First-principles data

Task: estimate the WC result for the (010) surface plane of SnGeSi4 (space group Cm) (6.0 Å film, hydrogen-capped).
Answer: E_vac − E_CBM 3.3 eV

Q: What does PBE+D3(BJ) give for a two-dimensional structure of Ga3InSe4 (space group Cm) (1 layer) (remark: doubtful)?
A: The E_vac − E_CBM is 4.1 eV.